AM05 gives SrMgAlNbO₆ (F4̄3m) (remark: doubtful: the cell and its end members may not have kept one structure) a mixing energy relative to Sr₂AlNbO₆ and Mg₂AlNbO₆ in the Fm3̄m structure of 8.156 meV per atom.